| Crystal | Space group | Theory | Result |
|---|---|---|---|
| Na2Ti3Cl8 | C2/m, #12 | r2SCAN+U shifted to the HSE06 gap | refractive index at 589 nm (perpendicular to the ab plane) 1.73; refractive index at 589 nm (along a) 1.79; refractive index at 589 nm (along b) 1.81 |
| Na2MgMnO4 | P2/m, #10 | r2SCAN+U shifted to the HSE06 gap | refractive index at 589 nm (at 39° from c) 1.94; refractive index at 589 nm (along b) 2.14; refractive index at 589 nm (at 21° from a) 2.18 |
| Cs2NbSeS2 | C2/m, #12 | r2SCAN+rVV10 shifted to the HSE06 gap | refractive index at 589 nm (along b) 2.11; refractive index at 589 nm (at 3° from a) 2.29; refractive index at 589 nm (nearly perpendicular to the ab plane) 2.49 |
| Na2BaCoV2O8 | P-3, #147 | r2SCAN+U shifted to the HSE06 gap | refractive index at 589 nm (across c) 2.03; refractive index at 589 nm (along c) 2.06 |
| RbAuBr3 | C2/m, #12 | r2SCAN+rVV10 shifted to the HSE06 gap | refractive index at 589 nm (along b) 1.30; refractive index at 589 nm (at 6° from c) 1.87; refractive index at 589 nm (nearly perpendicular to the bc plane) 2.24 |
| GdTbAg2S4 | Cmm2 | r2SCAN shifted to the HSE06 gap | refractive index at 589 nm (along a) 2.83; refractive index at 589 nm (along b) 2.82; refractive index at 589 nm (along c) 2.74 |
| RbTl2ZnBr5 | I4/mcm | r2SCAN+rVV10 shifted to the HSE06 gap | refractive index at 589 nm (across c) 2.13; refractive index at 589 nm (along c) 2.09 |
| C12H13Cl3N4O | P-1 | r2SCAN+rVV10 shifted to the HSE06 gap | refractive index at 589 nm (at 57° from a) 1.62; refractive index at 589 nm (at 34° from b) 1.83; refractive index at 589 nm (at 33° from a) 2.38 |
| Sr3CaSb2S | Immm, #71 | r2SCAN+rVV10 shifted to the HSE06 gap | refractive index at 589 nm (along a) 3.69; refractive index at 589 nm (along b) 3.66; refractive index at 589 nm (along c) 3.28 |
| W2OF8 | P2/c, #13 | r2SCAN+U+rVV10 shifted to the HSE06 gap | refractive index at 589 nm (nearly perpendicular to the ab plane) 1.72; refractive index at 589 nm (along b) 1.97; refractive index at 589 nm (at 7° from a) 2.82 |
| CaBiF5 | C2/c, #15 | r2SCAN shifted to the HSE06 gap | refractive index at 589 nm (at 8° from c) 1.55; refractive index at 589 nm (nearly perpendicular to the bc plane) 1.57; refractive index at 589 nm (along b) 1.57 |
| Cs2VI2Br4 | I4/mmm, #139 | r2SCAN+U+rVV10 shifted to the HSE06 gap | refractive index at 589 nm (across c) 2.16; refractive index at 589 nm (along c) 1.70 |
| Mn2FeReO6 | P21/c, #14 | r2SCAN+U shifted to the HSE06 gap | refractive index at 589 nm (at 14° from a) 1.23; refractive index at 589 nm (along b) 1.60; refractive index at 589 nm (at 20° from c) 2.98 |
| Na2LiTlCl4 | Cmcm, #63 | r2SCAN+rVV10 shifted to the HSE06 gap | refractive index at 589 nm (along a) 1.79; refractive index at 589 nm (along b) 1.80; refractive index at 589 nm (along c) 1.78 |
| C16H11CdIN2O | P-1, #2 | r2SCAN+rVV10 shifted to the HSE06 gap | refractive index at 589 nm (at 45° from a) 1.72; refractive index at 589 nm (at 29° from b) 2.05; refractive index at 589 nm (at 29° from c) 2.73 |
| C8H12N2O4 | P-1 | r2SCAN+rVV10 shifted to the HSE06 gap | refractive index at 589 nm (at 45° from a) 1.60; refractive index at 589 nm (at 41° from b) 1.63; refractive index at 589 nm (another way at 45° from a) 1.70 |
| CsAgCu2Br4 | I222, #23 | r2SCAN+rVV10 shifted to the HSE06 gap | refractive index at 589 nm (along a) 1.93; refractive index at 589 nm (along b) 1.89; refractive index at 589 nm (along c) 1.90 |
| Sr24Ta8O43 | P1, #1 | r2SCAN shifted to the HSE06 gap | refractive index at 589 nm (at 12° from a) 2.03; refractive index at 589 nm (at 45° from b) 2.05; refractive index at 589 nm (at 15° from c) 2.09 |
| Tl2HgBe2F8 | R-3m | r2SCAN+rVV10 shifted to the HSE06 gap | refractive index at 589 nm (across c) 1.80; refractive index at 589 nm (along c) 1.79 |
| AgPbF4 | I4/mcm, #140 | r2SCAN shifted to the HSE06 gap | refractive index at 589 nm (across c) 2.14; refractive index at 589 nm (along c) 2.23 |
| (H3O)Ga(H5O2)F5·2H2O | Pc, #7 | r2SCAN+rVV10 shifted to the HSE06 gap | refractive index at 589 nm (along b) 1.41; refractive index at 589 nm (nearly perpendicular to the bc plane) 1.42; refractive index at 589 nm (at 7° from c) 1.43 |
| BaPdTe | I41md | r2SCAN+rVV10 shifted to the HSE06 gap | refractive index at 589 nm (across c) 3.55; refractive index at 589 nm (along c) 4.69 |
| Ba2SrSb2 | P-3m1 | r2SCAN+rVV10 shifted to the HSE06 gap | refractive index at 589 nm (across c) 3.34; refractive index at 589 nm (along c) 3.36 |
| K2ZrI2Br4 | C2/m, #12 | r2SCAN+rVV10 shifted to the HSE06 gap | refractive index at 589 nm (at 15° from c) 2.04; refractive index at 589 nm (along b) 2.05; refractive index at 589 nm (at 49° from a) 2.17 |
| LiCeClF4 | C2/m | r2SCAN shifted to the HSE06 gap | refractive index at 589 nm (along b) 1.62; refractive index at 589 nm (at 9° from c) 1.86; refractive index at 589 nm (nearly perpendicular to the bc plane) 2.07 |
| Cs2BiBr5 | Pnma, #62 | r2SCAN+rVV10 shifted to the HSE06 gap | refractive index at 589 nm (along a) 2.07; refractive index at 589 nm (along b) 2.14; refractive index at 589 nm (along c) 2.14 |
| Ruddlesden–Popper Sr2FeO3F | - | r2SCAN+U shifted to the HSE06 gap | refractive index at 589 nm (across c) 1.97; refractive index at 589 nm (along c) 1.88 |
| ordered Mg0.5Cd0.5Te | P3m1, #156 | r2SCAN+rVV10 shifted to the HSE06 gap | refractive index at 589 nm (across c) 3.14; refractive index at 589 nm (along c) 3.36 |
| PuSnBr5 | P21/m, #11 | r2SCAN+rVV10 shifted to the HSE06 gap | refractive index at 589 nm (at 34° from a) 2.06; refractive index at 589 nm (at 34° from c) 2.14; refractive index at 589 nm (along b) 2.17 |
| CaZnSbH | P3m1, #156 | r2SCAN shifted to the HSE06 gap | refractive index at 589 nm (across c) 3.80; refractive index at 589 nm (along c) 3.30 |
| RbKUS4 | Cmcm, #63 | r2SCAN shifted to the HSE06 gap+SOC | refractive index at 589 nm (along a) 2.60; refractive index at 589 nm (along b) 2.83; refractive index at 589 nm (along c) 2.57 |
| K2HgReCl8 | P2/m, #10 | r2SCAN+rVV10 shifted to the HSE06 gap | refractive index at 589 nm (at 30° from c) 1.78; refractive index at 589 nm (along b) 1.86; refractive index at 589 nm (at 36° from a) 1.89 |